Calculated properties

Within r2SCAN meta-GGA, (30-31)[1-210] symmetric tilt grain boundary in hcp Zr (remark: not checked against measurements; r2SCAN puts another bulk phase lower; a lower structure may exist; may depend on the cell's size) is found to have a work of separation from the relaxed surface energies of the pristine crystal of 3.01 J m-2.

Within r²SCAN on r²SCAN+rVV10 geometries, reacted CF (split into C (on Si) and F (on Si)) on bare CoSi2(111), ending in a Si-Co-Si trilayer (coverage 0.91 per nm²) (remark: other products may be lower) is found to have a work function after adsorption of 5.29 eV.

Within ωB97M-V/C-PCM//B3LYP-D4, the aqueous cleavage of the Si-Sn bond of SiF3-SnH3 (a cluster model of SiGeSn) by OH⁻ (3 further explicit waters, etchant at 1 mol/L, associative path) (remark: this method missed its lab check) is found to have a G_rel of the reactant complex (RC) at 25 °C, with the infinitely separated reactants set to zero of 40.5 kJ/mol, a ΔG(INT1, adduct) at 25 °C relative to separated reactants of -80.2 kJ/mol, a Gibbs energy at 25 °C of the second transition state, where the silicon–tin bond breaks, referenced to infinitely separated reactants of -69.7 kJ/mol, a ΔG of the second intermediate vs. separated reactants (bond broken, new group bound to the center, 25 °C) of -85.4 kJ/mol, a G(TS3, Si-O forming) − G(separated reactants) at 25 °C of -81.7 kJ/mol and a G_rel of intermediate 3 (bond cleaved, new substituent on the central atom, 25 °C, zero at isolated reactants) of -91.7 kJ/mol.

Within RPBE on rescaled r²SCAN geometries, RhSi (No. 198) (remark: not checked against measurements) is found to have an area-normalized bulk ballistic conductance G_bal/A along [10-1] at 300 K of 0.104 ×10¹⁵ S/m².

Within ωB97X-D3(BJ), gaseous InCpCl2 (name: dichloro(cyclopentadienyl)indium) is found to have a largest Cl–In–Cg angle (Cg = Cp ring centroid) of 142 degrees.

Within r²SCAN+rVV10//rev-vdW-DF2, CH3 adlayer/β-Mo2N(001) (Mo/N-terminated) (simulation cell of 1.08 nm² in the surface plane) (remark: not checked against measurements) is found to have an integral adsorption energy per adsorbate at 0.9 nm⁻² (negative if bound) of -2.20 eV, an integral adsorption energy per adsorbate at 2.8 nm⁻² (negative if bound) of -2.26 eV, an integral adsorption energy per adsorbate at 4.6 nm⁻² (negative if bound) of -2.23 eV, an integral adsorption energy per adsorbate at 5.6 nm⁻² (negative if bound) of -2.24 eV, an integral adsorption energy per adsorbate at 7.4 nm⁻² (negative if bound) of -2.22 eV and an integral adsorption energy per adsorbate at 8.3 nm⁻² (negative if bound) of -2.16 eV.

The 11 O atoms (those within 4 Å of the defect) at an O vacancy (charge +2; the missing O was bonded to 1 In and 2 Ga; nearest metals Ga at 2.6 Å, In at 2.7 Å, Ga at 3.1 Å, Ga at 3.3 Å and Zn at 3.4 Å) in non-crystalline In–Ga–Zn oxide with [In]:[Ga]:[Zn] = 1:4:1 was studied in r2SCAN meta-GGA (remark: not checked against measurements; a learned potential made the glass; includes a lasting rearrangement of the glass; without the cell's charged background, about 0.2 eV higher per unit of positive charge), where its site-averaged initial-state O 1s CLBE shift relative to the same sites without the defect equals 0.11 eV.

AlHMe2 adsorbed on Si(100)-(2×1), with one H on each dimer atom (adsorbed as the whole molecule, 0.85 per square nanometre) was studied in rev-vdW-DF2//r²SCAN+rVV10 (remark: not checked against measurements; counts from the monomer, though the vapour can be largely dimers; at best metastable, as a reacted form is lower in r2SCAN+rVV10), where its adsorption energy (negative if bound) equals -0.65 eV.

Within r²SCAN ΔSCF on r²SCAN+rVV10 geometries, an F atom (bonded to Al of the surface) of reacted SiF4 (split into F3Si (on Al and N) and F (on Al)) on bare AlN (10-10) substrate (adsorption density 1.08 nm⁻²) (remark: not checked against measurements; other products may be lower) is found to have a ΔBE(F 1s) vs. F bonded to Si in SiF4(g) of -4.58 eV, an initial-state F 1s chemical shift referenced to Si-bonded F in the free SiF4 molecule of -2.37 eV and a F 1s final-state shift (screening part only) vs. Si-bonded F in SiF4(g) of -2.21 eV.

RhCp(CO)2 adsorbed on Rh(111) was studied in detailed balance with unit sticking on rev-vdW-DF2 (remark: this method missed its lab check on binding energies), where its lg(k_des/s⁻¹) at T = 200 °C equals -15.1, its lg(k_des/s⁻¹) at T = 300 °C equals -9.4 and its lg(k_des/s⁻¹) at T = 400 °C equals -5.4.

Within RPBE//rev-vdW-DF2, *CH3CHC → *CH2CHC + *H over Ni(111) (remark: not checked against measurements) is found to have a reaction energy at infinite separation of the adsorbed species of 0.43 eV.

Within r2SCAN meta-GGA, wurtzite-type GaN with boron substituted on 8.33% of the cation sites ((0001)-oriented film at -2% biaxial strain, single Ga44B4N48 special quasirandom structure, lowest unconstrained polarization-switching path found for 48 formula units) (remark: not checked against measurements) is found to have an energy barrier for polarization reversal of 117.8 meV per formula unit.

Within r2SCAN meta-GGA, an O atom (neighbours Zn at 2.02 Å (which has 4 O), In at 2.15 Å (5 O), In at 2.15 Å (6 O), In at 2.17 Å (5 O)) in non-crystalline In–Ga–Zn oxide with [In]:[Ga]:[Zn] = 1:1:2 (pristine, quenched model 2) (remark: not checked against measurements; a learned potential made the glass) is found to have an O 1s binding energy shift in the initial-state approximation, relative to the O mean in the pristine film of 0.33 eV.

an isolated slab with 6 metal-atom layers built from bulk ferroelectric Pca21 ZrO2 in the (010) orientation (polarization along c, NH3 adsorbed on both sides, 2 per side per 27 Å² surface cell) was studied in r²SCAN+rVV10 (remark: not checked against measurements), where its effective coordination number (ECN) in cation layer 1 from the surface, top and bottom averaged equals 6.7, its effective coordination number (ECN) in cation layer 2 from the surface, top and bottom averaged equals 6.8 and its effective coordination number (ECN) in cation layer 3 from the surface, top and bottom averaged equals 6.8.

An H atom (of a hydroxyl; nearest O at 0.970 and 2.49 Å; its O has Zn at 2.04 Å (which has 4 O), Zn at 2.05 Å (4 O), In at 2.24 Å (6 O)) at interstitial H (charge +1; as a hydroxyl; nearest metals Zn at 2.5 Å, Zn at 2.5 Å, In at 2.8 Å, In at 2.9 Å and In at 3.1 Å) in non-crystalline In-Zn oxide of metal composition In:Zn = 1:1 was studied in HSE06 on r²SCAN geometries (remark: such values missed their lab check, which had only other elements; a learned potential made the glass), where its ²H quadrupole coupling constant C_Q equals 0.286 MHz and its quadrupolar asymmetry equals 0.03.

Within LAK, inverse perovskite Ba3PbO (geometry optimized at the r²SCAN level) (remark: without dispersion, so weakly bound layers or chains may lie too far apart; its Fermi surface is small, so slight doping could change this greatly; it has a gap, or nearly one, in some functional, so may be no metal) is found to have a ballistic conductance per unit area across the (001) plane of 0.0147 ×10¹⁵ S/m², a ballistic conductance per unit area across the (110) plane of 0.0138 ×10¹⁵ S/m² and a ballistic conductance per unit area across the (111) plane of 0.0142 ×10¹⁵ S/m².

Within r²SCAN+rVV10 with HSE06 band edges, the N interstitial (N(i)) in 2H-WSe2 (remark: not converged with the cell's size; a lower state may be missing) is found to have an ε(0/+1) − E_v of 0.13 eV and an E_c − ε(0/+1) of 1.38 eV.

CH2CH* → CH2* + CH* on Si-terminated IrSi(011) (b < a < c) was studied in harmonic transition-state theory on rev-vdW-DF2 (remark: this method missed its lab check on barriers), where its base-10 logarithm of the forward reaction rate constant in s⁻¹ at 200 °C equals -2.5, its base-10 logarithm of the forward reaction rate constant in s⁻¹ at 300 °C equals 0.2, its base-10 logarithm of the forward reaction rate constant in s⁻¹ at 400 °C equals 2.1 and its lg(k_rev/s⁻¹) at 300 °C, site-normalised, unit coverages equals 7.1.

Within transition-state theory on r²SCAN+rVV10 with PBEsol's prefactor, a single Ru adatom on the Ru_0.75Ga_0.25 surface alloy on Ru(0001) (alloyed in the top layer only) (remark: not checked against measurements; functionals disagree on its spin; the slab's magnetism may be an artefact; the added element's arrangement is assumed) is found to have a single-path hopping rate in the most favourable direction at 25 °C of 2700 s⁻¹, a single-path hopping rate in the most favourable direction at 100 °C of 180000 s⁻¹, a single-path hopping rate in the most favourable direction at 250 °C of 2.2e+07 s⁻¹ and a single-path hopping rate in the most favourable direction at 400 °C of 3.1e+08 s⁻¹.

Within optB88-vdW//r²SCAN+rVV10, bis(cyclopentadienyl)dihydridomolybdenum adsorbed on a full inhibitor layer of acetylacetone (enol) (bound by Hacac → C5H7O2* + ½ H2; 2.7 per nm²), less one molecule per cell, on clean (110) facet of W (lateral cell area: 1.48 nm²) (remark: not checked against measurements) is found to have a non-dissociative adsorption energy (negative if bound) of -1.89 eV.

Within HSE06 hybrid DFT, P on Se's site in free-standing monolayer GeSe (puckered) (remark: a lower bound, as the guest's own compounds aren't counted; not checked against measurements) is found to have a formation energy of the neutral defect under Ge-rich conditions, with P from black P of 1.23 eV and a formation energy of the neutral defect under Se-rich conditions, with P from black P of 1.59 eV.

The reaction Si-C + HF → Si-F + H-C of one molecule with one Si-C bond in hydrogenated amorphous silicon carbon nitride (SiCN:H) with 21 at.% H (model composition Si46N32C26H28) (cleavage of one 1.96 Å bond chosen for a low-lying transition state, between an attacked Si bonded to 1 N and 3 C and a leaving C bonded to 4 Si at 85°, 110° and 132° to the cleaved bond) was studied in transition-state theory on r²SCAN+rVV10 (remark: not checked against measurements; the glass is a bond-switching model; no tunnelling or back reaction), where its decadic logarithm of the kinetic prefactor in s⁻¹ with the zero-point vibrational term at 25 °C equals 14.0, its decadic logarithm of the kinetic prefactor in s⁻¹ with the zero-point vibrational term at 400 °C equals 13.3 and its decadic logarithm of the kinetic prefactor in s⁻¹ with the zero-point vibrational term at 900 °C equals 13.1.

Within r2SCAN meta-GGA, a substitutional F impurity at the O site (FO) in bixbyite Y2O3 (q = -1) (remark: such values missed their lab check) is found to have an O 1s E_B(defective) − E_B(pristine) in the initial-state picture for an atom 2.7 Å from the defect centre of -0.50 eV, an initial-state O 1s ΔBE referenced to the defect-free host (1 atom, distance to defect center 2.9 Å, algebraic minimum over 2 nonequivalent sites at that distance) of -0.48 eV, an initial-state ΔE_B(O 1s) w.r.t. perfect crystal (avg. of 2 atoms at r = 2.9 Å from defect center, higher-valued of 2 site types at this r) of -0.39 eV, an O 1s E_B(defective) − E_B(pristine) in the initial-state picture for an atom 3.2 Å from the defect centre of -0.19 eV, an average change in oxygen 1s binding energy from its perfect-crystal value for 2 atoms 3.3 Å from the defect center (initial-state approximation) of -0.20 eV and an O 1s E_B(defective) − E_B(pristine) in the initial-state picture for an atom 3.8 Å from the defect centre of -0.43 eV.

Within r²SCAN + a Boltzmann size-effect model, LaOs2Si2 (I4/mmm) ((001) top surface, current in that plane and perpendicular to [100], single crystal with fully diffuse surfaces) (remark: not checked against measurements; its bulk resistivity comes from a calculation that missed its lab check) is found to have an electrical resistivity at T = 295 K for a square cross-section interconnect line with 5 nm width of 79.6 μΩ-cm, an electrical resistivity at T = 295 K for a square cross-section interconnect line with 10 nm width of 52.6 μΩ-cm and an electrical resistivity at T = 295 K for a square cross-section interconnect line with 20 nm width of 38.9 μΩ-cm.

Within r²SCAN+rVV10//rev-vdW-DF2, Ti(CH3)Br3* + H* → TiBr3* + CH4* on Al-terminated Al3Ti(110) (remark: this method puts whole depositions too far uphill; may include the slab's own magnetism; the program warned about an electronic state) is found to have a reaction energy at infinite separation of the adsorbed species of -0.31 eV.

HfO2, tetragonal, S.G. P42/nmc, 3.12% of cation sites occupied by Te (fully relaxed, single Hf31TeO64 SQS) was studied in DFT (PBEsol) (remark: the same calculation in r2SCAN+rVV10 missed its lab check; the tetragonal cell is distorted, and is tetragonal only on average; the cell is held, and may deform if free; linear only in small fields; functionals disagree widely), where its ⟨ε^S⟩, static relative permittivity equals 34.7, its minimum principal static dielectric constant (clamped, constant strain) equals 22.7, its intermediate principal value of the clamped static dielectric tensor equals 33.5 and its largest eigenvalue of the static dielectric tensor at fixed strain equals 48.0.

A Ga atom (bonded to 4 O at 1.83 to 1.92 Å) (the higher in coupling of 2 such) in non-crystalline In–Ga–Zn oxide with [In]:[Ga]:[Zn] = 1:3:6 (pristine, quenched model 1) was studied in r²SCAN with semicore states (remark: such values missed their lab check; a learned potential made the glass), where its gallium-71 quadrupolar coupling C_Q equals 23.0 MHz.

Within HSE06 on r²SCAN geometries, an In atom (neighbours O at 2.04, 2.06, 2.14, 2.15 and 2.41 Å; nearest metal In at 3.07 Å; 5.38 Å from the defect) at an O vacancy (charge +1; the missing O was bonded to 4 In; nearest metals In at 2.0 Å, In at 2.3 Å, In at 2.4 Å, In at 2.8 Å and Zn at 3.7 Å) in amorphous In-Zn oxide (In:Zn = 2:1) (remark: a learned potential made the glass; the structure isn't a minimum in HSE06; it may ionize in a larger cell; this form is never the stable one in HSE06) is found to have a s-like net spin within the atom's PAW radius of 0.003 electrons, an α minus β p-electron population in the atom's PAW sphere of 0.001 electrons and a d-orbital spin population in the atom's PAW sphere of 0.000 electrons.

A neutral Ge atom on Ga's site in clean GaN(0001)-(2×2) with Ga adatoms (1.05 nm² slab cell) was studied in rev-vdW-DF2//r²SCAN+rVV10 (remark: r2SCAN+rVV10 missed its lab check; its electronic state is in doubt; the polar slab has an unscreened field), where its segregation energy from the fifth atomic layer to the top atomic layer (a site that bears an adatom) (negative if favourable) equals -1.05 eV.

An O atom (bonded to 2 In and 1 Ga at 1.83 to 2.15 Å) in amorphous In-Ga-Zn oxide (In:Ga:Zn = 10:1:1) (defect-free, quenched sample 2) was studied in LAK on r²SCAN geometries (remark: such values missed their lab check; a learned potential made the glass), where its ¹⁷O C_Q equals 5.09 MHz.

An O atom (bonded to 2 In and 1 Ga at 1.85 to 2.13 Å) in a-InGaZnO4 (cooling rate 3 K/ps) (pristine, quenched model 8) was studied in r2SCAN meta-GGA (remark: such values missed their lab check; a learned potential made the glass), where its ¹⁷O C_Q equals 3.18 MHz and its quadrupolar asymmetry equals 0.37.

An O atom (bonded to 2 Ga and 1 Zn; to 3 Ga and 1 Zn without the defect; 2.49 Å from the defect) at an O vacancy holding one H (charge +1; as H on metal; the missing O was bonded to 1 In, 2 Ga and 1 Zn; nearest metals Ga at 1.8 Å, Ga at 2.1 Å, In at 2.2 Å, Zn at 2.4 Å and Zn at 3.6 Å) in non-crystalline In–Ga–Zn oxide with [In]:[Ga]:[Zn] = 1:2:1 was studied in LAK on r²SCAN geometries (remark: such values missed their lab check; a learned potential made the glass), where its ¹⁷O C_Q equals -5.33 MHz.